DFT (r2SCAN) run on Ba3CaIr2O9 (C2/c) finished: per-axis rms displacement of Ba atoms from equilibrium at 0 K = 0.040 Å, per-axis rms displacement of Ca atoms from equilibrium at 0 K = 0.042 Å, per-axis rms displacement of Ir atoms from equilibrium at 0 K = 0.027 Å, per-axis rms displacement of O atoms from equilibrium at 0 K = 0.062 Å
DFT (r2SCAN) run on CoU2S5 (C2/c) finished: average phonon frequency ⟨ω⟩ = 185 cm-1, Debye temperature θD from the average phonon frequency = 354 K, max. phononic bandgap width = 0 cm-1, zero-point energy = 34.4 meV per atom, specific heat cv at 298 K = 0.265 kJ/(kg K)
r2SCAN with spin–orbit coupling run on TlTmSe2 (R-3m), electrons finished: thermoelectric power at 600 K and a carrier density of 1e+18 cm⁻³ = -692 uV/K, thermoelectric power at 600 K and a carrier density of 1e+19 cm⁻³ = -493 uV/K, thermoelectric power at 600 K and a carrier density of 1e+20 cm⁻³ = -297 uV/K, thermoelectric power at 600 K and a carrier density of 1e+21 cm⁻³ = -120 uV/K
DFT (r2SCAN) run on Sr3ZnON2 (#123), calculated at 300 K finished: phonon thermal conductivity along the a axis = 5.6 W m-1 K-1, κL,b = 5.6 W m-1 K-1, lattice thermal conductivity along [001] = 5.4 W m-1 K-1
DFT (r2SCAN) run on Cu2CoSnSe4 (I-42m) finished: root-mean-square displacement of selenium along the c axis at 298 K = 0.098 Å, root-mean-square displacement of selenium perpendicular to the c axis at 298 K = 0.101 Å
HSE06 with spin–orbit coupling run on In6Se7 (#11), electrons in the conduction band finished: thermoelectric power at 300 K and a carrier density of 1e+18 cm⁻³ = -334 uV/K, thermoelectric power at 300 K and a carrier density of 1e+19 cm⁻³ = -155 uV/K, thermoelectric power at 300 K and a carrier density of 1e+20 cm⁻³ = -78 uV/K, thermoelectric power at 300 K and a carrier density of 1e+21 cm⁻³ = -24 uV/K
HSE06 with spin–orbit coupling run on Sr2PtHfO6 (#12), hole transport finished: peak relaxation-time-normalized power factor at 300 K = 19 ×10¹⁰ W/(m K² s), peak relaxation-time-normalized power factor at 600 K = 31 ×10¹⁰ W/(m K² s), peak relaxation-time-normalized power factor at 900 K = 35 ×10¹⁰ W/(m K² s)
r2SCAN with spin–orbit coupling run on Ba3Zn2As4 (#12) (remark: The undoped crystal's own electrons and holes change the coefficient by 10 μV/K or more up to 10²⁰ per cm³ at 300 K, up to 10²⁰ at 600 K and up to 10²⁰ at 900 K, and the second set's often at heavier doping and lower temperature too. Those values, of which some even have their sign reversed, hang on the overlap, and on giving electrons and holes the same relaxation time. r2SCAN can close a real gap. HSE06 gives these bands no gap) finished: Seebeck coefficient along the maximum-conductivity direction at zero doping and T = 300 K = -14 uV/K, Seebeck coefficient along the maximum-conductivity direction at zero doping and T = 600 K = -37 uV/K, Seebeck coefficient along the maximum-conductivity direction at zero doping and T = 900 K = -50 uV/K, intrinsic thermopower along the second most conductive direction at 300 K = -4 uV/K, intrinsic thermopower along the second most conductive direction at 600 K = 17 uV/K, intrinsic thermopower along the second most conductive direction at 900 K = 20 uV/K
r2SCAN+rVV10 and HSE06 run on PdN2F3 (#12) finished: highest polar LO phonon frequency = 2406 cm-1
DFT (r2SCAN) run on Ta4CoP (P4/mcc) finished: dω/dP of the highest-frequency phonon = 2.4 cm-1/GPa, Gruneisen parameter of the highest phonon mode = 1.54, lowest mode Grüneisen constant from 50 cm-1 upwards = 0.9, B0 = 235 GPa
DFT (r2SCAN) run on YB4 (#127) finished: mean vibrational wavenumber of the Y sublattice = 160 cm-1, mean vibrational wavenumber of the B sublattice = 668 cm-1
r2SCAN with spin–orbit coupling run on SnP3 (R-3m), holes (remark: The undoped crystal's own electrons and holes change the coefficient by 10 μV/K or more up to 10²¹ per cm³ at 300 K, up to 10²¹ at 600 K and up to 10²¹ at 900 K, and the second set's often at heavier doping and lower temperature too. Those values hang on the overlap, and on giving electrons and holes the same relaxation time. r2SCAN can close a real gap. HSE06 gives these bands no gap) finished: thermoelectric power at 900 K and a carrier density of 1e+18 cm⁻³ = 9 uV/K, thermoelectric power at 900 K and a carrier density of 1e+19 cm⁻³ = 9 uV/K, thermoelectric power at 900 K and a carrier density of 1e+20 cm⁻³ = 9 uV/K, thermoelectric power at 900 K and a carrier density of 1e+21 cm⁻³ = 6 uV/K
r2SCAN with spin–orbit coupling run on Ca2GaAlO5 (#46), hole transport finished: thermoelectric power at 600 K and a carrier density of 1e+18 cm⁻³ = 655 uV/K, thermoelectric power at 600 K and a carrier density of 1e+19 cm⁻³ = 457 uV/K, thermoelectric power at 600 K and a carrier density of 1e+20 cm⁻³ = 259 uV/K, thermoelectric power at 600 K and a carrier density of 1e+21 cm⁻³ = 80 uV/K
r2SCAN with spin–orbit coupling run on InOF (#70), hole transport finished: peak relaxation-time-normalized power factor at 300 K = 20 ×10¹⁰ W/(m K² s), peak relaxation-time-normalized power factor at 600 K = 42 ×10¹⁰ W/(m K² s), peak relaxation-time-normalized power factor at 900 K = 57 ×10¹⁰ W/(m K² s)
DFT (r2SCAN) run on ThTi2O6 (C2/c), at 300 K finished: cubic anharmonicity of the forces at classical thermal amplitudes as a percentage of the harmonic term = 14, percentage contribution of four-phonon processes to the scattering of heat-carrying phonons = 6, off-diagonal contribution to lattice thermal conductivity in percent = 14
r2SCAN with spin–orbit coupling run on alumotantite (AlTaO4), hole transport finished: thermoelectric power at 600 K and a carrier density of 1e+18 cm⁻³ = 759 uV/K, thermoelectric power at 600 K and a carrier density of 1e+19 cm⁻³ = 561 uV/K, thermoelectric power at 600 K and a carrier density of 1e+20 cm⁻³ = 364 uV/K, thermoelectric power at 600 K and a carrier density of 1e+21 cm⁻³ = 179 uV/K
r2SCAN and r2SCAN+rVV10 run on Sr2MgSbAs (#36) finished: clamped-ion dielectric permittivity ε(∞) = 7.99, ε0 − ε∞ = 5.84, refractive index n = 2.83, birefringence δ = 0.050, reflectance R (hν < Eg) = 0.228, electronic polarizability = 26.0 Å³ per formula unit
r2SCAN+U run on Ta2VO6 (#12), calculated at 300 K finished: phonon frequency below which 50% of the heat is carried for a grain size of 100 nm = 83 cm-1, phonon frequency below which 90% of the heat is carried for a grain size of 100 nm = 417 cm-1
HSE06 with spin–orbit coupling run on NbSe2Cl2 (#2), electrons in the conduction band finished: thermoelectric power at 600 K and a carrier density of 1e+18 cm⁻³ = -725 uV/K, thermoelectric power at 600 K and a carrier density of 1e+19 cm⁻³ = -527 uV/K, thermoelectric power at 600 K and a carrier density of 1e+20 cm⁻³ = -328 uV/K, thermoelectric power at 600 K and a carrier density of 1e+21 cm⁻³ = -131 uV/K
DFT (r2SCAN) run on ScTaO4 (#30) finished: dω/dP of the highest-frequency phonon = 4.0 cm-1/GPa, Gruneisen parameter of the highest phonon mode = 0.86, lowest mode Grüneisen constant from 50 cm-1 upwards = -2.01, B0 = 185 GPa
r2SCAN+U run on CoIn2SnO6 (#146), calculated at 600 K finished: κL = 4.6 W m-1 K-1, isotopically pure κph = 4.6 W m-1 K-1, lattice thermal conductivity of a polycrystal with 100 nm grains = 3.2 W m-1 K-1, thermal diffusivity of the lattice = 1.4 mm²/s, isochoric heat capacity per unit volume = 3.22 MJ/(m³ K), anharmonic phonon line width in % of frequency (heat-capacity-weighted average) = 3.9
r2SCAN with spin–orbit coupling run on Ti2ReB2 (#127), electrons in the conduction band (remark: The undoped crystal's own electrons and holes change the coefficient by 10 μV/K or more up to 10²¹ per cm³ at 300 K, up to 10²¹ at 600 K and up to 10²¹ at 900 K, and the second set's often at heavier doping and lower temperature too. Those values, of which some even have their sign reversed, hang on the overlap, and on giving electrons and holes the same relaxation time. r2SCAN can close a real gap. HSE06 gives these bands no gap) finished: thermoelectric power at 300 K and a carrier density of 1e+18 cm⁻³ = 3 uV/K, thermoelectric power at 300 K and a carrier density of 1e+19 cm⁻³ = 3 uV/K, thermoelectric power at 300 K and a carrier density of 1e+20 cm⁻³ = 2 uV/K, thermoelectric power at 300 K and a carrier density of 1e+21 cm⁻³ = 0 uV/K
r2SCAN+rVV10 run on Se2S (#4), calculated at 300 K finished: κL = 1.5 W m-1 K-1, isotopically pure κph = 1.5 W m-1 K-1, lattice thermal conductivity of a polycrystal with 100 nm grains = 1.3 W m-1 K-1, thermal diffusivity of the lattice = 1.0 mm²/s, isochoric heat capacity per unit volume = 1.44 MJ/(m³ K), anharmonic phonon line width in % of frequency (heat-capacity-weighted average) = 3.3
DFT (r2SCAN) run on Mo2Zn9Ga3 (#164) finished: ρa(300 K) = 29 μΩ·cm, c-axis resistivity at 300 K = 23 μΩ·cm